Computed values

| formula | space group | system | functional | surface energy per unit area [J/m²] |
|---|---|---|---|---|
| (11-20)-oriented Y2CSe surface | R-3m | 7.4 Å slab | GGA-PBEsol | 1.4 |
| (110)-oriented L10-ordered GaMn surface | - | 13.4 Å slab | PET-OMat-S (machine-learned potential) | 1.3 |